Simulation summary

Compound & Symmetry & Case & Functional & Remark & Result \\
\hline
ScRhGeAl$_4$ & P4/mmm & - & PET-OMat-S (machine-learned potential) & - & G$_{VRH}$ 46.91 GPa; Hill-averaged Young's modulus 120.4 GPa; C11 185.4 GPa; C12 38.45 GPa; C13 59.35 GPa; C33 150.8 GPa \\
Sb$_3$Al$_2$N$_3$P$_2$ & Cm & - & PET-OMat-S (machine-learned potential) & - & G$_{VRH}$ 15.66 GPa; Hill-averaged Young's modulus 41.96 GPa; VRH Poisson's ratio 0.340; polycrystalline longitudinal sound velocity 3.899 km s⁻¹; polycrystalline transverse sound velocity 1.922 km s⁻¹; θ$_D$ from the mean sound velocity 234.8 K \\
FeCo$_3$Pd$_3$ & Imm2 & - & MACE-MPA-0 (machine-learned potential) & - & G$_{VRH}$ 66.47 GPa; Hill-averaged Young's modulus 175.7 GPa; VRH Poisson's ratio 0.322; polycrystalline longitudinal sound velocity 5.063 km s⁻¹; polycrystalline transverse sound velocity 2.597 km s⁻¹; θ$_D$ from the mean sound velocity 365.6 K \\
ZrPdNi$_2$Si$_4$ & Pm & - & SevenNet-l3i5 (machine-learned potential) & - & G$_{VRH}$ 50.12 GPa; Hill-averaged Young's modulus 135.2 GPa; VRH Poisson's ratio 0.349; polycrystalline longitudinal sound velocity 5.871 km s⁻¹; polycrystalline transverse sound velocity 2.827 km s⁻¹; θ$_D$ from the mean sound velocity 391.2 K \\
ScMn$_2$Ge$_4$ & I4/mmm & - & MACE-MPA-0 (machine-learned potential) & doubtful: the cell is unstable against strain in DFT & G$_{VRH}$ 16.41 GPa; Hill-averaged Young's modulus 46.03 GPa; C11 116.5 GPa; C12 93.96 GPa; C13 30.18 GPa; C33 167.6 GPa \\
HgMg$_3$S$_3$Te & R3m & on the lattice of HgCd3S3Te & GGA-PBEsol & - & G$_{VRH}$ 16.30 GPa; Hill-averaged Young's modulus 42.85 GPa; C11 65.90 GPa; C12 27.49 GPa; C13 22.73 GPa; C33 69.13 GPa \\
Sr2Mg2SiGe & P21/m & - & PET-OMAD-S (machine-learned potential) & - & G$_{VRH}$ 31.55 GPa; Hill-averaged Young's modulus 75.40 GPa; VRH Poisson's ratio 0.195; polycrystalline longitudinal sound velocity 4.840 km s⁻¹; polycrystalline transverse sound velocity 2.980 km s⁻¹; θ$_D$ from the mean sound velocity 333.6 K \\
In$_7$PAs$_2$Sb$_4$ & R3m & - & PET-OMAD-S (machine-learned potential) & - & G$_{VRH}$ 20.47 GPa; Hill-averaged Young's modulus 53.50 GPa; C11 77.13 GPa; C12 31.79 GPa; C13 28.46 GPa; C33 84.34 GPa \\